DFT results

According to ωB97X-D3(BJ), gaseous MoSCl2 (name: dichlorosulfidomolybdenum) has a stockholder (Hirshfeld) charge on Mo of 0.56 e, a stockholder (Hirshfeld) charge on S of -0.15 e, a q_Hirshfeld per Cl atom of -0.20 e, an integrated spin density on the Mo atom (Hirshfeld partitioning) of 1.96, an integrated spin density on the S atom (Hirshfeld partitioning) of -0.16 and a Hirshfeld spin population on each Cl atom of 0.10.
At the r2SCAN+rVV10 on rescaled rev-vdW-DF2 geometries level, Ta in place of one Ni atom 0.2 Å below the Al/Ni-terminated NiAl(110) surface (remark: the same calculation in rev-vdW-DF2 missed its lab check on pure metals) shows an energy to replace one nickel atom with tantalum, using solid tantalum and ferromagnetic solid nickel as reservoirs of 2.12 eV and an impurity segregation energy, E(this site) − E(same site type 4.2 Å deep) of -0.69 eV.
At the r²SCAN level, a Siᵢ center in zincblende Si₀.₅Ge₀.₅ (space group #216) (atomically ordered alloy, net magnetization 1 μB/cell (q = +1), 0 μB/cell (q = 0)) (remark: one charge is never the lowest (negative U); one vibration describes it poorly; the carrier changes its orbital on the way; one charge would lose its carrier to a band; such barriers missed their lab check, and real ones can be far lower) shows a classical barrier for hole capture at charge state 0 (configuration-coordinate diagram) of 0.12 eV.
According to ωB97M-V//ωB97X-D3(BJ), the vapor-phase elimination of atomic F from RuF₂Cl to give RuFCl (remark: not checked against measurements) has a bond strength (BDE, 0 K) of 3.36 eV.
According to r2SCAN-D4/SMD//B3LYP-D4, the aqueous cleavage of the Si-Ge bond of SiH2(GeH3)-GeH3 (a cluster model of SiGe) by HF2⁻ with NH4⁺ (3 further explicit waters, etchant at 1 mol/L, its parts already together, associative path) (remark: this method missed its lab check) has a Gibbs free energy of association of the separated reactants into the reactant complex at 25 °C of 28.5 kJ/mol, a ΔG(separated reactants → TS1) for Si-F formation with 2 H transfers at 25 °C of 73.8 kJ/mol, a Gibbs free energy of the first intermediate (adduct) relative to the separated reactants at 25 °C of 59.0 kJ/mol, a ΔG(IM2) relative to isolated reactants (bond cleaved, new group on central atom, T = 25 °C) of 84.8 kJ/mol, a Gibbs free energy of intermediate 3 (bond cleaved, new group on the central atom) relative to the separated reactants at 25 °C of 78.3 kJ/mol and a G_rel of the product complex (25 °C, reference: infinitely separated reactants) of -37.7 kJ/mol.
According to GGA-PBEsol, the band of the torsion of OH bonded to Si (one mode per cell) at the reacting site before the step O-H* + SiMe2(NMe2)2 → O-SiMe(NMe2)2* + CH4 on amorphous SiO₂ with a surface OH density of 4.1 nm⁻² (1.5 nm² surface cell) (remark: not checked against measurements; one small patch, and a learned potential made the glass; less sure, as it couples to atoms that were held) has an IR intensity per cell with the field normal to the surface of 9.4 km/mol.
According to DD-RSH-CAM, Re on Ga's site in beta-Ga2O3 (space group C2/m) (on the 4i site with 6 O neighbours at a mean 2.00 Å) has a PL band width W(300 K) for electron capture by the +2 state of 0.76 eV.
At the GGA-PBEsol level, a lone Ru adatom on two epitaxial Nb monolayers strained to the in-plane lattice of the underlying Ta(110) (remark: not checked against measurements; the added element's arrangement is assumed) shows a minimum activation energy for surface diffusion by hopping of 0.491 eV.
According to r2SCAN on PBEsol geometries, non-crystalline Rh₂₀Al₈₀ (structure obtained by quenching the liquid) (remark: a learned potential made the glass) has a rough Rh-derived fraction of the atom-projected DOS at the Fermi level of 59 % and a rough Al-derived fraction of the atom-projected DOS at the Fermi level of 41 %.
At the LDA level, strontium-doped ZrO₂, monoclinic P21/c polymorph, 3.12% cation-site substitution, 1.56% of O sites vacant as compensation (lattice-matched to the polar phase's (001) plane under +1% biaxial strain, own minimum-energy orientation, cation disorder from a single Zr₃₁SrO₆₃ SQS) (remark: not checked against measurements) shows a shortest pseudocubic lattice parameter of 5.071 Å, an intermediate pseudo-cubic cell parameter of 5.210 Å and a longest pseudocubic lattice parameter of 5.275 Å.
At the LDA level, rutile TiO₂ with 1 Ti replaced by Mg and 2 by Sb in a supercell of 8 formula units (Imm2 symmetry, lowest in energy of the configurations tested, relaxed at zero stress, axes as in ideal rutile (a ≤ b)) (remark: not checked against measurements; the cell is polar, so this may be a frozen ferroelectric's response; undoped rutile TiO2 comes out much too soft; includes local shifts around the defects) shows an ionic polarisation using formal charges of 5.0 μC/cm².
At the HSE06 on r2SCAN geometries level, heavily Te-doped 4H-SiC (P6_3mc) with 2.78% substitution on the C sublattice (1.3×10²¹ cm⁻³) (periodic array of neutral dopants, site beside 4 Si (hexagonal), at the undoped r2SCAN lattice, site symmetry m, no spin-orbit coupling) (remark: not checked against measurements) shows a calculated bandgap of the undoped material of 3.137 eV.
At the vdW-DF2 level, iPrOH adsorbed on bare Mo(110) (molecularly adsorbed at 0.89 per nm²) (remark: the same calculation in r2SCAN+rVV10 missed its lab check) shows an E_ad (negative values indicate attraction to the surface) of -0.75 eV.
According to GGA-PBEsol, N-substituted o-Hf₀.₅Zr₀.₅O₂ (Pca2₁, polar) with N on 6.25% of anion sites and compensating vacancies on 3.12% of O sites (at zero stress, single quasirandom Hf₁₆Zr₁₆O₅₈N₄ supercell without domain walls, tensor axes: 1 long axis, 3 along P (P = 0 in fluorite)) (remark: not checked against measurements) has an e31 of -0.21 C/m2, an e32 of -0.98 C/m2, an e15 of -0.03 C/m2 and an e24 of 1.00 C/m2.
According to r2SCAN+rVV10, one Mg atom on unsupported monolayer h-BN with one missing B atom (at the energy maximum along the penetration reaction coordinate) has an atom-to-midplane distance of the sheet of 0.00 Å, a net Bader charge of Mg of 1.68 e, a Mg magnetic moment (Hirshfeld) of 0.04 Bohr magnetons, a net spin magnetization of 1 Bohr magnetons, a nearest-neighbor Mg–N distance of 1.84 Å and an energy cost of deforming the sheet of 0.91 eV.
According to ωB97M-V/SMD//B3LYP-D4, the second transition state in the aqueous oxidation of the Si-Ge bond of Si(OH)3-GeH3 (a cluster model of SiGe) by H2O2 (3 further explicit waters, etchant at 1 mol/L, multistep oxidation; at this point: Ge-O forms, Si-Ge breaks, O-O breaks and 2 H transfers) has a Wiberg index of the scissile Si–Ge bond to the leaving group of 0.61, a net atomic charge of the silicon centre from intrinsic atomic orbitals of 1.66 e and an IAO-derived partial atomic charge on the Ge being displaced of 0.05 e.
According to optB88-vdW//PBE0-D3(BJ), the gas-phase reaction AlH3(N(CH3)3) → AlH3 + N(CH3)3 (remark: the same calculation in ωB97M-V missed its lab check) has a ΔH_rxn at 298 K of 127.6 kJ/mol.
At the PBEsol ΔSCF on r2SCAN+rVV10 geometries level, a Si atom (bonded to 3 H and N, and to O of the surface) of intact adsorbed trisilylamine on a-InGaZnO₄ (6.9 OH/nm²) (θ = 0.86 nm⁻²) (remark: its lab check passed, but had no case like this; one small patch, and a learned potential made the glass; the surface is metastable, as it has a lower form; at best metastable, as a reacted form is lower) shows a Si 2p3/2 core ionization energy (relative to the vacuum level of the surface with no adsorbate, calibrated using one experimental peak) of 105.59 eV.
At the optB88-vdW//rev-vdW-DF2 level, RuCp2 adsorbed on Ru(10-15) precovered with 1.8 (Cp) per nm² (supercell area of 1.69 nm²) (remark: the same calculation in rev-vdW-DF2 missed its lab check on clean surfaces; an adsorbed state may be short-lived; it binds differently on the clean surface) shows an adsorption energy relative to that on the clean surface (positive = destabilized) of 1.28 eV.
At the harmonic transition-state theory on RPBE//rev-vdW-DF2 level, NH₃* + Br* → NH₂* + HBr* on the Si-terminated TiSi(210) surface (b < c < a) shows a log10 of the forward rate constant in s⁻¹ at 200 °C, per site at unit coverages of -6.7, a log10 of the forward rate constant in s⁻¹ at 300 °C, per site at unit coverages of -3.5, a log10 of the forward rate constant in s⁻¹ at 400 °C, per site at unit coverages of -1.3 and a log10 k_b (s⁻¹ per site, unit coverages) at 300 °C of 9.9.
According to RPBE//rev-vdW-DF2, the reaction H2O* + Cl* → HCl* + OH* on Mo/Si-terminated tetragonal MoSi2(110) has a reaction barrier referenced to the separately adsorbed reactants of 1.03 eV.
According to B2GP-PLYP-D3(BJ)//ωB97X-D3(BJ), the gas-phase dissociative electron attachment e⁻ + InH3(PMe3) → InH2(PMe3) + H⁻ (remark: not checked against measurements) has a thermochemical threshold at 0 K of 2.54 eV.
According to scalar-relativistic Hartree-Fock, an isolated pair of neutral Ni and As atoms (lowest electronic state found, spin-unrestricted) (remark: unlike r2SCAN's) has an excess of α over β electrons at an interatomic distance of 0.4 Å of 1, an excess of α over β electrons at an interatomic distance of 1.4 Å of 3, an excess of α over β electrons at an interatomic distance of 1.5 Å of 3, an excess of α over β electrons at an interatomic distance of 1.6 Å of 3, an excess of α over β electrons at an interatomic distance of 1.8 Å of 3 and an excess of α over β electrons at an interatomic distance of 2 Å of 5.
At the HSE06 ΔSCF level, an N atom (bonded to 4 Ga at 1.94 to 1.96 Å; 1.3 Å into the Al0.25Ga0.75N from the interface at the metal face (0001) of Al0.25Ga0.75N) in a stack of Si3N4 on the polar faces of Al0.25Ga0.75N (remark: atoms' shifts narrowly missed their lab check; one small model of the interface) shows a N 1s chemical shift from the average binding energy in the bulk-like region of the Al₀.₂₅Ga₀.₇₅N of 0.14 eV.
At the LAK on r2SCAN geometries level, an O atom (bonded to 1 In and 3 Zn; 3.73 Å from the defect) at interstitial H (charge -1; as a hydroxyl; nearest metals Zn at 2.4 Å, Ga at 2.5 Å, Zn at 2.6 Å, In at 2.8 Å and In at 3.0 Å) in amorphous InGaZnO_x (In/Ga/Zn molar ratio 5/1/6) (remark: such values missed their lab check; a learned potential made the glass; it may ionize in a larger cell; metals trap two of the electrons, and in HSE06 such forms are almost never as stable as charge +1; the sign means little, as η is near 1) shows a ¹⁷O C_Q of -2.47 MHz.
According to LAK on r2SCAN geometries, InGaZnO4 (R3m) with Hf on 25% of the Zn sites (3.1×10²¹ cm⁻³) (crystal with Ga and Zn in separate layers, periodic array of neutral dopants, at the undoped r2SCAN lattice, no spin-orbit coupling) (remark: not checked against measurements) has a doped-to-undoped band velocity ratio at the Fermi surface, corrected for supercell band folding of 0.97, an unfolded spectral weight at the Fermi level of 92 %, a site-projected band weight on Hf (Fermi surface) of 2.7 % and a wavefunction weight of the undoped band on the replaced atom at k_F of 2.0 %.
According to r²SCAN, a free-standing 1.23 nm thick (111) film of CoSi2 (space group Fm-3m) (12 atomic layers, both faces Si-terminated and cut 0.77 Å above the next Co layer, 300 K, current along [10-1]) (remark: not checked against measurements) has a ballistic-limit G/W of 13.5 G₀/nm, a conductance per unit cross-section in the ballistic limit of 0.856 ×10¹⁵ S/m², a bulk-normalized ballistic conductance per area of 1.07 and a bulk-normalized conductivity (CRTA, same τ as bulk) of 0.833.
According to TASK, interstitial carbon near the 4H-SiC(112̄0)/SiO₂ interface (in SiO₂ (amorphous), d = 2.2 Å from interface 1, bonded neighbours 1 O + 1 Si and 1 O + 2 Si in charge states +2 and -2, respectively) (remark: one site in one model; includes a wider rearrangement of the stack; the same calculation in HSE06 missed its lab check) has an effective U for charge state 0 of 3.48 eV.
According to PBE0-D3(BJ)/SMD//B3LYP-D4, the Br₂-induced oxidation in water of the Ga–Sb linkage in a GaCl₂(H₂O)–SbH₂ cluster representing GaSb (1 M etchant, +3 explicit H2O, multi-step oxidation) (remark: this method missed its lab check; the change with temperature is unreliable; rough, as its top isn't a saddle; B3LYP-D4 and ωB97M-V disagree, so the saddle may be misplaced; the metal has fewer neighbors than in many solids, so may react far more easily than its film; the metal may hold too few waters; ωB97M-V's barriers on metals are below measured ones) has a lg(k/s⁻¹) per bond from Eyring theory at 80 °C and c(etchant) = 1 mol/L of 10.5.
At the transition-state theory on optB88-vdW//r2SCAN+rVV10 level, the reaction SnCl4 → SnCl3* + Cl* on pristine Si(100) with tilted dimers in a p(2×2) arrangement (cell footprint 1.18 nm², gas pressure set to 10 Pa) (remark: r2SCAN+rVV10 missed its lab check on sticking probabilities; a lower, reacted state exists; an upper limit; no saddle was found) shows a log10 of the probability of reaction per gas-surface collision at 250 °C of 0.0.
According to LAK on r2SCAN geometries, a Zn atom (bonded to 4 O; 3.03 Å from the defect) at interstitial H (charge -1; as H on metal; nearest metals Zn at 1.6 Å, Ga at 2.4 Å, Zn at 2.8 Å, Zn at 2.9 Å and Zn at 3.0 Å) in amorphous In-Ga-Zn oxide (In:Ga:Zn = 1:3:6) (remark: such values missed their lab check; a learned potential made the glass; usually not the lowest form at this charge) has a QCC C_Q for Zn-67 of 46.4 MHz.
According to r2SCAN-D4//ωB97X-D3(BJ), the gas-phase dissociative ionization e⁻ + Zr(NEtMe)4 → Zr(NEtMe)3⁺ (rearranged) + NEtMe + 2 e⁻ (remark: not checked against measurements) has a thermochemical threshold at 0 K of 8.27 eV.